Calculations on gaseous CH2I2 (name: diiodomethane) with ωB97M-V//ωB97X-D3(BJ) yield a C 2p character of the added electron's orbital in the dissociated anion of 84 %, an I 5p character of the added electron's orbital in the dissociated anion of 13 % and a spatial extent (rms radius) of the excess-electron orbital in the fragmented anion of 1.4 Å. With ωB97M-V//ωB97X-D3(BJ), we obtain for gaseous Ru(CO)4(CNMe) (name: tetracarbonyl(methyl isocyanide)ruthenium) a C 2p character of the added electron's orbital in the dissociated anion of 42 %, a Ru 4d character of the added electron's orbital in the dissociated anion of 20 %, an O 2p character of the added electron's orbital in the dissociated anion of 19 %, a C 2s character of the added electron's orbital in the dissociated anion of 8 %, an excess-electron orbital weight outside the occupied shells of the isolated atoms (dissociated anion) of 7 % and a spatial extent (rms radius) of the excess-electron orbital in the fragmented anion of 2.1 Å.